| Compound | Space group | System | Functional | Remark | Result |
|---|---|---|---|---|---|
| a free-standing (111) film of 3 cation layers cut from polar orthorhombic (Pca21) HfO2 | - | polar axis c, with 1 × (F⁻ added on the positive face and O replaced by F on the negative face) per 45 Å² cell | HSE06 on r²SCAN+rVV10 geometries | not checked against measurements | specific surface energy (mean of both faces, relative to the crystal and free HF and H2O at 0 K) 0.8 J/m2; formation energy relative to bulk monoclinic P21/c and gas-phase HF and H2O at 0 K 441.2 meV per cation; E_rel of the parent crystal (reference: bulk monoclinic P21/c) 72.4 meV per cation; reaction energy per pair of surface charges added to the bare film, consuming HF and releasing H2O (negative = favorable) -2.779 eV; vacuum-level shift on going from the negatively to the positively polarised face 0.60 eV; IP − IP_bare (each from the bulk valence band edge and averaged over both faces) 0.25 eV |
| Ge(110), with one H on each top Ge atom | - | etch step (*Ge)(*GeH)2GeH + H2O(g) → (*Ge)(*GeH)2Ge(OH) + H2(g) (H2O replacing H), 1.36 nm² cell | r²SCAN+rVV10 | not checked against measurements | adsorption energy of the pre-reaction complex (negative if exothermic) -0.15 eV; overall reaction energy (isolated reactants to isolated products) -0.05 eV; E(adsorbed products) − E(separated reactants) -0.10 eV; desorption energy of the gas-phase product 0.05 eV |
| aluminum phosphide | F-43m | substitutional Ge on the Al site at the (111) intrinsic stacking fault, charge state +1, relative to its bulk site on the lower-energy side of the polar fault | r²SCAN (VASP) | not checked against measurements; uncertain by about 0.005 eV from the potential step across the fault | site energy at 0.4 Å from the fault center toward the cation face (hexagonal stacking) 0.054 eV; site energy at 2.8 Å from the fault center toward the anion face (hexagonal stacking) 0.071 eV; relative energy of the site with local cubic stacking 3.6 Å from the fault midplane on the cation-face side 0.018 eV; segregation energy E_seg (negative if favorable) in locally cubic stacking, 5.9 Å from the fault center on the anion-face side 0.071 eV; relative energy of the site with local cubic stacking 9.9 Å from the fault midplane on the cation-face side 0.000 eV |
| Ga(CH3)3 adsorbed on the clean AlN(10-10) surface | - | associative (non-dissociative) adsorption at 1.08 nm⁻² | RPBE-D3//r²SCAN+rVV10 | not checked against measurements; partly dissociated, with a bond stretched by over 18%; at best metastable, as a reacted form is lower in r2SCAN+rVV10 | E_slab+ads − E_slab − E_ads,free -1.78 eV |
| AsNbNi | Pnma | r2SCAN-optimized geometry with lattice parameters b < a < c | HSE06 + Boltzmann transport with a constant relaxation time | the same calculation in r2SCAN missed its lab check on Hall coefficients for a constant mean free path | ordinary R_H at 295 K (H ∥ a, low-field limit, negative if electron-like) 21.3 ×10⁻¹⁰ m³/C; weak-field ordinary Hall coefficient at 295 K with the magnetic field along the b axis 38.3 ×10⁻¹⁰ m³/C; low-field ordinary Hall coeff. (295 K, B ∥ c, n-type negative) -34.6 ×10⁻¹⁰ m³/C; ordinary R_H at 295 K (low-field limit, directional average, negative if electron-like) 8.31 ×10⁻¹⁰ m³/C |
| sinoite (disilicon dinitride oxide) | - | Vac_Si–H_i center, q = -2, S = 1/2, approximately C1 symmetry | HSE06 hybrid DFT | - | sum of H atomic spin populations 0.00 electrons; sum of N atomic spin populations 0.96 electrons; sum of O atomic spin populations 0.01 electrons; sum of Si atomic spin populations 0.03 electrons |
| P21/c-Hf0.5Zr0.5O2 | - | film constrained in plane to the (001) net of the polar phase, biaxially strained by +2%, own lowest-energy orientation, alloy modeled by one Hf16Zr16O64 SQS | HSE06 on r²SCAN+rVV10 geometries | not checked against measurements | energy referenced to the polar Pca21 film -97.8 meV per formula unit |
| Cu monomer at an A step (square microfacet) on Rh(111) | - | - | GGA-PBEsol | the same calculation in r2SCAN+rVV10 missed its lab check on metal adatoms | adatom adsorption energy at the lower step edge, referenced to the isolated atom (negative if bound) -4.281 eV |
| the gas-phase reaction SnMe4 + NH3 → SnMe3(NH2) + CH4 | - | - | PBE0-D3(BJ) | not checked against measurements | reaction enthalpy change, ΔH_rxn (298 K) -18.3 kJ/mol; entropy change of the reaction at 298 K and 1 bar 12 J/(mol K) |
| the reaction AlH(CH3)2Cl* → Al(CH3)2Cl* + H* on Al/Sc-terminated Al3Sc(111) | - | - | harmonic transition-state theory on rev-vdW-DF2 | this method missed its lab check on barriers | lg(k_fwd/s⁻¹) at 200 °C 11.5; lg(k_fwd/s⁻¹) at 300 °C 11.6; lg(k_fwd/s⁻¹) at 400 °C 11.8; log10 k_b (s⁻¹ per site, unit coverages) at 300 °C 9.6 |
| amorphous SiO2 surface with an OH density of 4.1 nm⁻² | - | reaction O-H* + HfCpCl3 → O-Hf(C5H5)Cl2* + HCl (HfCpCl3 = trichloro(cyclopentadienyl)hafnium), lateral cell area 1.45 nm², under 10 Pa of gas | transition-state theory on r²SCAN+rVV10 | not checked against measurements; one patch of a glass that a learned potential made; the slab has a lower form | Arrhenius activation energy for product desorption into the gas phase at 250 °C 0.26 eV; log10 of the pre-exponential factor for product desorption in s⁻¹ at 250 °C 14.5; 250 °C desorption rate constant of the gaseous product, as log10(k/s⁻¹) 11.9 |
| β-Si3N4(0001) surface with 6.0 OH groups and 6.0 NH groups per nm² | - | etch step (*N)2(*NH)SiF + HF(g) + HF(g) → (*N)(*NH)SiF2 + *NH + HF(g) (HF breaking the Si-N back bond (to *N), with a second HF as the proton's relay), 1.50 nm² supercell | HSE06-D3(BJ)//r²SCAN+rVV10 with a ωB97M-V cluster correction | r2SCAN+rVV10 missed its lab check on barriers; the surface is metastable, as it has a lower form | barrier height ΔE‡ above the adsorbed pre-reaction complex 1.15 eV; transition-state energy relative to the separated reactants 0.31 eV; backward activation energy E_a,b (adsorbed products as reference) 0.56 eV |
| Mo(110) under 1.5% of biaxial tension | - | - | r²SCAN+rVV10 | - | work function φ 4.7 eV |
| CNH2* → NH2* + C* on Ni/Si-terminated NiSi(111) | - | - | harmonic transition-state theory on optB88-vdW//rev-vdW-DF2 | the same calculation in rev-vdW-DF2 missed its lab check on barriers; the surface itself rearranges | log10 k_b (s⁻¹ per site, unit coverages) at 300 °C 1.0 |
| the gas-phase dissociative ionization e⁻ + Ru(NMe2)3 → Ru(NMe2)2 + NMe2⁺ + 2 e⁻ | - | - | PBE0-D3(BJ)//ωB97X-D3(BJ) | not checked against measurements; a ground state's spin is unsure; the ion is taken intact, though it has a lower isomer | thermochemical threshold E_th(0 K) 11.67 eV |
| SiH3CH3 adsorbate on IrSi(011) with Si termination, indexed with axes b < a < c | - | - | detailed balance with unit sticking on rev-vdW-DF2 | this method missed its lab check on binding energies | log10 k_des (s⁻¹) at 200 °C 11.5; log10 k_des (s⁻¹) at 300 °C 12.1; log10 k_des (s⁻¹) at 400 °C 12.4 |
| organosilicate glass (SiCOH) with CH3/Si = 1 (Si22C22O33H66 model) | - | reaction Si-CH3 + H2 → Si-H + CH4 of one molecule with one Si-CH3 bond, for one 1.86 Å Si–C bond selected for low transition-state energy, attacked Si coordinated by 2 O and 2 C, leaving C by 3 H and 1 Si, at 110°, 111° and 112° to the breaking bond | PBE0-D3(BJ) on r²SCAN+rVV10 geometries | barely checked against measurements; the glass is a bond-switching model; other bonds change too; probably about 0.2 eV too low, to judge by coupled cluster on molecules | TS energy (relative to the isolated molecule and bare glass) 2.81 eV; E_a (from the molecule's lowest state next to the bond) 2.90 eV |
| the gas-phase dissociative electron attachment e⁻ + Fe(CO)(NO)2 → Fe(CO)(NO)⁻ + NO | - | - | B2GP-PLYP-D3(BJ)//ωB97X-D3(BJ) | not checked against measurements | thermochemical threshold E_th(0 K) 0.27 eV |
| one Si atom filling a monovacancy 1.8 Å beneath the Cu(100) surface | - | - | r²SCAN+rVV10 on rescaled rev-vdW-DF2 geometries | the same calculation in rev-vdW-DF2 missed its lab check on pure metals | E_f(Si_Cu) with respect to solid Si and Cu -0.23 eV; segregation energy E_seg with respect to the same type of site at a depth of 5.4 Å (negative if this site is favoured) 0.11 eV |
| gallium nitride | - | B_Ga–F_N center, charge 0, atom: B with 1 F at 1.44 Å and 3 N at 1.61 Å, part of the defect | HSE06 ΔSCF on r²SCAN geometries | such values missed their lab check, which had only other elements | B 1s XPS chemical shift vs. B on the Ga site (q = 0) 0.33 eV |
| reaction Co(EtCp)2(g) + AlH3(N(CH3)3)(g) → CoAl(s) + 3/4 CH2CHCCH(g) + 13/2 C2H4(g) + HCN(g) | - | - | r²SCAN+rVV10//rev-vdW-DF2 | this method missed its lab check, putting depositions too far uphill | reaction energy (electronic) 6.00 eV; reaction free energy at 200 °C with each gas at 1 bar 0.70 eV; reaction free energy at 300 °C with each gas at 1 bar -0.33 eV; reaction free energy at 400 °C with each gas at 1 bar -1.35 eV |
| hydroxylated cubic bixbyite In2O3(111) (3.4 bridging OH/nm²) | - | O atom (in ClMoO2; bonded to Mo, and to In of the surface; one of 2 alike) of the adsorbed product of the step O-H* + MoO2Cl2 → O-MoO2Cl* + HCl, coverage 0.56 × 10¹⁴ cm⁻² | r²SCAN ΔSCF on r²SCAN+rVV10 geometries | not checked against measurements; the product may have lower forms; less sure, as electrons probably drifted into a level that the hole pulls down | O 1s core-level shift with respect to Mo-bound O in gaseous MoO2Cl2 -2.51 eV; final-state term of ΔBE(O 1s) vs. gas-phase MoO2Cl2 (reference O bonded to Mo) -1.36 eV |
| missing oxygen atom in a low-density amorphous InGaZnO4 network of 5.24 g/cm³ | - | realization no. 3 of the 168-atom cell | HSE06 (relaxed in HSE06) | a learned potential made the glass; not checked against measurements; corrected for the glass's own relaxation | percolation threshold energy for long-range hopping above the most stable site, charge state +2 1.79 eV |
| clean (100) surface of silicon with p(2×2) ordering of buckled dimers | - | N atom (in C9H17HfN2; bonded to 2 C and Hf) of the adsorbed product of the step HfCp(NMe2)3 → Hf(C5H5)(NMe2)2* + NMe2*, coverage 0.85 × 10¹⁴ cm⁻² | HSE06 ΔSCF on r²SCAN+rVV10 geometries | not checked against measurements; the product may have lower forms | N 1s binding energy shift vs. N bound to 2 C and Hf in HfCp(NMe2)3 vapor 0.53 eV |
| bare TiN(100) | - | reaction MoOCl4 → MoOCl3* + Cl* at a full inhibitor layer of butylphosphonic acid (bound by BuPO3H2 → PC4H10O3* + ½ H2; 5.6 per nm²), less one molecule per cell,, 1.78 nm² cell | r²SCAN+rVV10 | not checked against measurements; from a constrained structure, not a true saddle; its electronic state is in doubt; the adsorbed precursor is ionized, so this holds only at about one per cell | barrier height measured from the adsorbed state 0.57 eV |
| perovskite SrTiO3 with 6 Ba for Sr in 8 formula units | - | one quasi-random cell, stress-free, space group Cm, pseudocubic axes a ≤ b ≤ c | DFT-LDA | not checked against measurements; the cell is polar, so this may be a frozen ferroelectric's response; omits the quantum motion that keeps real SrTiO3 non-polar; includes local shifts around the defects | polarization P from ionic displacements and formal charges 15.2 μC/cm² |
| the gas-phase dissociative ionization e⁻ + As(OMe)2 → As(OMe) + OCH3⁺ (rearranged) + 2 e⁻ | - | - | PBE0-D3(BJ)//ωB97X-D3(BJ) | not checked against measurements | thermochemical threshold E_th(0 K) 10.24 eV |
| elementary step AlH2F* + * → AlH2* + F* on Ru(0001) | - | - | r²SCAN+rVV10//rev-vdW-DF2 | the same calculation in rev-vdW-DF2 missed its lab check | activation energy from the adsorbed reactant 2.03 eV; apparent activation barrier, referenced to the gas-phase reactant -1.99 eV |
| amorphous In-Ga-Zn oxide (In:Ga:Zn = 5:1:3) | - | O atom (bonded to 3 In and 1 Ga; 3.37 Å from the defect) at interstitial H (charge -1; as a hydroxyl; nearest metals Zn at 2.6 Å, In at 2.8 Å, In at 2.9 Å, In at 3.1 Å and In at 3.1 Å) | LAK on r²SCAN geometries | such values missed their lab check; a learned potential made the glass; metals trap two of the electrons, and in HSE06 such forms are almost never as stable as charge +1; includes a lasting rearrangement of the glass; the sign means little, as η is near 1 | C_Q(¹⁷O) 2.84 MHz |
| bond cleavage in isolated LuO⁻ to give Lu + O⁻ | - | - | ωB97M-V//ωB97X-D3(BJ) | not checked against measurements; includes a large, rough spin-orbit shift; an atom's spin-orbit lowering may be too small | reaction energy for dissociation at 0 K 6.71 eV |
| metathesis reaction Rh(CH2CHCH2)(CO)2 + Zn(C2H5)2 → Rh(C2H5)(CO)2 + Zn(CH2CHCH2)(C2H5) in the gas phase | - | - | ωB97M-V//ωB97X-D3(BJ) | not checked against measurements | enthalpy change from reactants to products at 298 K 93.9 kJ/mol; ΔG_rxn (100 °C, 1 bar) 88.9 kJ/mol; ΔG_rxn (200 °C, 1 bar) 87.6 kJ/mol; ΔG_rxn (300 °C, 1 bar) 86.4 kJ/mol; ΔG_rxn (400 °C, 1 bar) 85.2 kJ/mol |
| a-C:H network whose H atomic fraction is 36% (represented by C96H54) | - | one H2 molecule, one simulation cell's bottleneck, ring of 23 C atoms, centered 1.64 Å from the closest atom of the pristine glass, closest contact H···H = 1.73 Å | rev-vdW-DF2 on r²SCAN+rVV10 geometries | the same calculation in r2SCAN+rVV10 missed its lab check on average over such films; the glass is a bond-switching model | activation energy of permeability (peak of the lowest-barrier path across the glass, gas-phase reference) 0.79 eV; diffusion activation energy E_D (maximum along the most favourable pathway through the glass, measured from the most stable site) 0.81 eV |